## Ga4SiO8 [C2/m], (20-1) surface
r2SCAN results
ionization potential (IP): 8.23 eV

## junction between In$_{0.6875}$Ga$_{0.3125}$As$_{0.625}$P$_{0.375}$ and CdS, strained to InP (110)
HSE06 + SOC results
VBO (In$_{0.6875}$Ga$_{0.3125}$As$_{0.625}$P$_{0.375}$ − CdS): 1.25 eV
theoretical band gap E$_g$ of In$_{0.6875}$Ga$_{0.3125}$As$_{0.625}$P$_{0.375}$: 0.833 eV
theoretical band gap E$_g$ of CdS: 2.09 eV

## LaBi (100) contact to Cs$_2$ZrCl$_6$ (100)
r2SCAN+rVV10 with HSE06 band edges results
remark: this method failed a lab check: a barrier's change between two metals on one substrate
φ$_{Bn}$: 1.06 eV
φ$_{Bp}$: 3.86 eV

## Pnma TiSi(210) on Fm-3m BaTe(100)
r2SCAN+rVV10 results
shortest nearest-neighbour distance across the interface: 2.95 Å
interface dipole Δ: 1.15 eV